Computed values

AlGa₃Sn₄Se₄ (Pm) was studied in r2SCAN+rVV10, where its formation energy from the elements equals -0.30 eV per atom.
Within PET-MAD-S 1.6 (machine-learned potential), Ta₂Mo₂CN₃ (P3m1) (-1% [0001] uniaxial strain) is found to have a mean atomic volume of 10.6 Å³/atom.
VMn2Ge (P4/mmm) (-1.2% biaxial strain in the (100) plane) was studied in LDA+SOC, where its net magnetic moment μ equals 0.19 μ_B/atom.
Fe₆NiIrAl₈ (I4/mmm) was studied in PBEsol+DMFT, where its largest long-lived d-shell local moment in the paramagnetic state equals 0.570 Bohr magnetons, its largest equal-time local magnetic moment of any d shell equals 1.714 Bohr magnetons and its quasiparticle mass renormalization equals 1.657.